- amorphous phase of InGaZnO4 (3 K/ps quench), O atom (bonded to 1 In and 2 Ga; 2.84 Å from the defect) at an O vacancy (charge +2; the missing O was bonded to 2 In, 1 Ga and 1 Zn; nearest metals In at 2.0 Å, Zn at 2.1 Å, Ga at 2.3 Å, In at 2.8 Å and In at 2.8 Å): LAK on r²SCAN geometries (remark: such values missed their lab check; a learned potential made the glass; includes a lasting rearrangement of the glass) ¹⁷O NMR quadrupolar coupling parameter C_Q 5.52 MHz